DFT results

r²SCAN gives Y₃Mn₂Ge₇ (space group Cmmm, #65) a Ge 4p PDOS per atom integrated over occupied states of 2.8 and an E_F-referenced center of mass of the occupied Ge 4p partial DOS of -3.20 eV. r²SCAN gives La₂Ni₃CuP₄ (space group P4̄m2, #115) a La 5d PDOS per atom integrated over occupied states of 2.4, a La 4f PDOS per atom integrated over occupied states of 0.2, an E_F-referenced center of mass of the occupied La 4f partial DOS of -2.22 eV, a Ni 3d PDOS per atom integrated over occupied states of 8.8, an E_F-referenced center of mass of the occupied Ni 3d partial DOS of -2.36 eV and a Cu 3d PDOS per atom integrated over occupied states of 9.7. r²SCAN gives Y₃Au₄Sn₄ (space group Immm, #71) a Sn 5p PDOS per atom integrated over occupied states of 3.1 and an E_F-referenced center of mass of the occupied Sn 5p partial DOS of -3.24 eV. r²SCAN predicts that Ca₃Cu₂Ga₃ (space group Cmcm, #63) has a Cu 3d PDOS per atom integrated over occupied states of 9.7, an E_F-referenced center of mass of the occupied Cu 3d partial DOS of -3.17 eV, a Ga 4s PDOS per atom integrated over occupied states of 1.5, an E_F-referenced center of mass of the occupied Ga 4s partial DOS of -6.13 eV, a Ga 4p PDOS per atom integrated over occupied states of 2.9 and an E_F-referenced center of mass of the occupied Ga 4p partial DOS of -1.93 eV. r2SCAN+U predicts that LaCu₃Rh₄O₁₂ (space group Im3̄, #204) has a La 5d PDOS per atom integrated over occupied states of 1.1, an E_F-referenced center of mass of the occupied La 5d partial DOS of -4.26 eV, a La 4f PDOS per atom integrated over occupied states of 0.2, an E_F-referenced center of mass of the occupied La 4f partial DOS of -2.90 eV, a Cu 3d PDOS per atom integrated over occupied states of 9.2 and an E_F-referenced center of mass of the occupied Cu 3d partial DOS of -3.80 eV. r2SCAN+U gives BiNi₂BP₂O₁₀ (space group P2₁/m, #11) a Bi 6s PDOS per atom integrated over occupied states of 1.8, a Bi 6s-band center vs. VBM (occupied states) of -8.05 eV, a Bi 6p PDOS per atom integrated over occupied states of 1.3, a Bi 6p-band center vs. VBM (occupied states) of -3.77 eV, a Ni 3d PDOS per atom integrated over occupied states of 8.2 and a Ni 3d-band center vs. VBM (occupied states) of -2.30 eV. r²SCAN predicts that Ba₂Pd (space group Pnma, #62) has a Ba 5p PDOS per atom integrated over occupied states of 6.0, an E_F-referenced center of mass of the occupied Ba 5p partial DOS of -14.36 eV, a Pd 4d PDOS per atom integrated over occupied states of 9.7 and an E_F-referenced center of mass of the occupied Pd 4d partial DOS of -2.69 eV. r2SCAN+rVV10 gives C₃₀H₂₈N₄ (space group P1̄, #2) a C 2p PDOS per atom integrated over occupied states of 2.9, a C 2p-band center vs. VBM (occupied states) of -4.56 eV, a H 1s PDOS per atom integrated over occupied states of 0.7, a H 1s-band center vs. VBM (occupied states) of -5.21 eV, a N 2p PDOS per atom integrated over occupied states of 3.6 and a N 2p-band center vs. VBM (occupied states) of -2.93 eV. r²SCAN gives Rh₂Sn₃S₃ (space group R3̄, #148) a Rh 4d PDOS per atom integrated over occupied states of 8.3, a Rh 4d-band center vs. VBM (occupied states) of -2.89 eV, a Sn 5s PDOS per atom integrated over occupied states of 1.5, a Sn 5s-band center vs. VBM (occupied states) of -7.44 eV, a Sn 5p PDOS per atom integrated over occupied states of 2.1 and a S 3p PDOS per atom integrated over occupied states of 4.5. r²SCAN predicts that V4Mn5Ga (space group P4/mmm) has a Ga 4p PDOS per atom integrated over occupied states of 2.7 and an E_F-referenced center of mass of the occupied Ga 4p partial DOS of -3.81 eV. r2SCAN+rVV10 gives Sb(SeH)Se (space group Pnma, #62) a Sb 5s PDOS per atom integrated over occupied states of 1.9, a Sb 5s-band center vs. VBM (occupied states) of -8.08 eV, a Sb 5p PDOS per atom integrated over occupied states of 2.5, a H 1s PDOS per atom integrated over occupied states of 0.6, a H 1s-band center vs. VBM (occupied states) of -5.02 eV and a Se 4p PDOS per atom integrated over occupied states of 4.4. r²SCAN gives PtAg₁₅ (space group P6̄m2, #187) a Pt 5d PDOS per atom integrated over occupied states of 9.3, an E_F-referenced center of mass of the occupied Pt 5d partial DOS of -2.30 eV, an Ag 4d PDOS per atom integrated over occupied states of 9.9 and an E_F-referenced center of mass of the occupied Ag 4d partial DOS of -4.68 eV. r²SCAN predicts that La₂Ir₄Ga₃Ge (space group P4̄m2, #115) has a Ga 4s PDOS per atom integrated over occupied states of 1.1, an E_F-referenced center of mass of the occupied Ga 4s partial DOS of -7.10 eV, a Ga 4p PDOS per atom integrated over occupied states of 2.1, an E_F-referenced center of mass of the occupied Ga 4p partial DOS of -3.38 eV, a Ge 4s PDOS per atom integrated over occupied states of 1.4 and an E_F-referenced center of mass of the occupied Ge 4s partial DOS of -9.20 eV. r²SCAN gives CeCrB4 (space group Pbam) a Ce 5d PDOS per atom integrated over occupied states of 2.4, an E_F-referenced center of mass of the occupied Ce 5d partial DOS of -3.94 eV, a Ce 4f PDOS per atom integrated over occupied states of 1.0, an E_F-referenced center of mass of the occupied Ce 4f partial DOS of -1.27 eV, a Cr 3d PDOS per atom integrated over occupied states of 4.9 and an E_F-referenced center of mass of the occupied Cr 3d partial DOS of -2.68 eV. r²SCAN gives Ti₃NbGa₂C₂ (space group P3m1, #156) a Ti 3d PDOS per atom integrated over occupied states of 2.8, an E_F-referenced center of mass of the occupied Ti 3d partial DOS of -2.31 eV, a Nb 4d PDOS per atom integrated over occupied states of 4.1, an E_F-referenced center of mass of the occupied Nb 4d partial DOS of -2.87 eV, a Ga 4s PDOS per atom integrated over occupied states of 1.2 and an E_F-referenced center of mass of the occupied Ga 4s partial DOS of -5.91 eV. r2SCAN+rVV10 predicts that YVSe₂S₂ (space group P1̄, #2) has an Y 4d PDOS per atom integrated over occupied states of 1.8, a V 3d PDOS per atom integrated over occupied states of 3.7, a V 3d-band center vs. VBM (occupied states) of -2.52 eV, a Se 4p PDOS per atom integrated over occupied states of 4.4, a Se 4p-band center vs. VBM (occupied states) of -1.97 eV and a S 3p PDOS per atom integrated over occupied states of 4.5. r²SCAN gives CaBiOsO₆ (space group P3̄1c, #163) an O 2p PDOS per atom integrated over occupied states of 4.9 and an E_F-referenced center of mass of the occupied O 2p partial DOS of -3.75 eV. r²SCAN predicts that NbCoGa₅ (space group P4/mmm, #123) has a Nb 4d PDOS per atom integrated over occupied states of 4.5, an E_F-referenced center of mass of the occupied Nb 4d partial DOS of -3.06 eV, a Co 3d PDOS per atom integrated over occupied states of 8.1, an E_F-referenced center of mass of the occupied Co 3d partial DOS of -2.15 eV, a Ga 4s PDOS per atom integrated over occupied states of 1.0 and an E_F-referenced center of mass of the occupied Ga 4s partial DOS of -7.46 eV. r²SCAN predicts that Sc₆HfIn (space group P4/mmm, #123) has an In 5p PDOS per atom integrated over occupied states of 2.9 and an E_F-referenced center of mass of the occupied In 5p partial DOS of -1.92 eV. r²SCAN gives Ag₂UO₂F₄ (space group C2/m, #12) an O 2p PDOS per atom integrated over occupied states of 4.3, an O 2p-band center vs. VBM (occupied states) of -3.12 eV, a F 2p PDOS per atom integrated over occupied states of 5.5 and a F 2p-band center vs. VBM (occupied states) of -3.56 eV. r²SCAN gives Mg₃Pt₂AuGa₃ (space group P6̄2m, #189) a Ga 4p PDOS per atom integrated over occupied states of 2.6 and an E_F-referenced center of mass of the occupied Ga 4p partial DOS of -3.60 eV. r²SCAN predicts that VAsTe (space group Immm, #71) has a Te 5s PDOS per atom integrated over occupied states of 1.8, an E_F-referenced center of mass of the occupied Te 5s partial DOS of -11.76 eV, a Te 5p PDOS per atom integrated over occupied states of 4.2 and an E_F-referenced center of mass of the occupied Te 5p partial DOS of -3.49 eV. r²SCAN predicts that RaPtO₃ (space group P6₃mc, #186) has a Pt 5d PDOS per atom integrated over occupied states of 7.7, a Pt 5d-band center vs. VBM (occupied states) of -3.88 eV, an O 2p PDOS per atom integrated over occupied states of 5.0 and an O 2p-band center vs. VBM (occupied states) of -3.36 eV. r2SCAN+rVV10 gives CsMgSbTe₃ (space group P2₁/m, #11) a Cs 5p PDOS per atom integrated over occupied states of 6.0, a Cs 5p-band center vs. VBM (occupied states) of -8.62 eV, a Sb 5s PDOS per atom integrated over occupied states of 1.9, a Sb 5s-band center vs. VBM (occupied states) of -8.29 eV, a Sb 5p PDOS per atom integrated over occupied states of 2.7 and a Te 5s PDOS per atom integrated over occupied states of 1.9.